Simulation summary

| compound | symmetry | system | method | remark | result |
|---|---|---|---|---|---|
| monoclinic Hf3 Se6 Te2 Ti1 | P2/m | - | rVV10 | - | average DOS within approximately ±0.4 eV of the Fermi level 0.328 states/eV per atom |
| monoclinic Ca1 Cl1 In1 O2(100) slab | C2/m | film thickness 16.2 Å | LDA | - | conduction band minimum below the vacuum level 4.90 eV |
| monoclinic Mo1 Ta5(100) slab | C2/m | film thickness 19.6 Å | MVS | - | average DOS within approximately ±0.2 eV of the Fermi level 0.793 states/eV per atom |
| BiSbO4 | I41/a | - | MACE-MPA-0+D3(BJ) (machine-learned potential) | doubtful: the cell is unstable against strain in DFT | elastic stiffness constant C11 200.5 GPa; elastic stiffness constant C12 149.7 GPa; elastic stiffness constant C13 87.95 GPa; elastic stiffness constant C33 161.2 GPa; elastic stiffness constant C44 26.28 GPa |
| rhombohedral B2 Ge1 Mn1 O6 | R-3 | Si at the B position, 1-in-8 replacement | HSE06 | - | substitution energy 2.21 eV |
| Cs5CuO2Te | P4/mmm | Cd substituting for Cu, 1 in 4 | GGA-PBEsol | doubtful: the moment doesn't fit the electron count, so bands are partly filled on this k-mesh | M_tot per cell 0.750 μB; highest spin magnetic moment among all atomic sites 0.006 μB |
| tetragonal Al2 Ge1 N4 Zn1 | I-42m | Ag at the Zn position, 1-in-5 replacement | r2SCAN0 | - | computed largest energy gap near the Fermi level 2.769 eV; M_tot per cell 1 μB; highest spin magnetic moment among all atomic sites 0.306 μB |
| ZrTa3Pt2Ge4 | Cm | - | r²SCAN | doubtful: the cell and its end members may not have kept one structure | mixing enthalpy with respect to C2/m Zr2PtGe2 and C2/m Ta2PtGe2 15.71 meV atom⁻¹ |